DFT results

Formula; Space group; Method; Result
TiPd; #123; r²SCAN; "mean Bader atomic volume of titanium 10.8 Å^3; mean Bader atomic volume of palladium 20.1 Å^3"
Ag5Si2S7; #9; r²SCAN; "mean Bader atomic volume of silver 21.1 Å^3; mean Bader atomic volume of silicon 6.0 Å^3; mean Bader atomic volume of sulfur 26.1 Å^3"
Ra3In2UO9; P-3m1; r²SCAN; "mean Bader atomic volume of radium 25.8 Å^3; mean Bader atomic volume of indium 11.5 Å^3; mean Bader atomic volume of uranium 13.7 Å^3; mean Bader atomic volume of oxygen 13.9 Å^3"
Co2InSnO6; #146; r2SCAN+U; "mean Bader atomic volume of cobalt 8.4 Å^3; mean Bader atomic volume of indium 11.7 Å^3; mean Bader atomic volume of tin 10.2 Å^3; mean Bader atomic volume of oxygen 11.8 Å^3"
Rb2MoOBr5; #107; r2SCAN+U+rVV10; "mean Bader atomic volume of rubidium 28.7 Å^3; mean Bader atomic volume of molybdenum 12.2 Å^3; mean Bader atomic volume of oxygen 20.9 Å^3; mean Bader atomic volume of bromine 36.7 Å^3"
FeZn15; #187; r²SCAN; "mean Bader atomic volume of iron 13.3 Å^3; mean Bader atomic volume of zinc 13.9 Å^3"
VMn3Ru4; #47; r²SCAN; "mean Bader atomic volume of vanadium 9.0 Å^3; mean Bader atomic volume of manganese 10.2 Å^3; mean Bader atomic volume of ruthenium 17.0 Å^3"
Cs4MnBr6; #167; r2SCAN+U+rVV10; "mean Bader atomic volume of cesium 38.7 Å^3; mean Bader atomic volume of manganese 12.8 Å^3; mean Bader atomic volume of bromine 40.7 Å^3"